Formula & Space group & Case & Theory & WF [eV] \\
\hline
orthorhombic tantalum tungsten oxide (TaWO$_{4}$) & #65 & (010) surface plane, 7.1-Å-thick slab & LDA & 5.56 \\
MoPt2-type VPt$_{2}$ (001) & - & 8.4-Å-thick slab & rev-vdW-DF2 & 5.41 \\